Within DD-PBE0 on HSE06 geometries, aluminum-site potassium in wurtzite AlN (space group P6₃mc) (charge +1, spin 3/2, about C3v symmetry, nucleus: Al with 4 N at 1.86 to 1.91 Å, 1.91 Å from the atom with the most spin, mean of 3 alike) (remark: a state with opposed spins is lower; the ground state is unsure; the isotropic part lacks core polarization) is found to have a ²⁷Al Fermi contact coupling A_iso of -7.54 MHz and a ²⁷Al anisotropic hyperfine constant b (A∥ = a + 2b) of 0.25 MHz.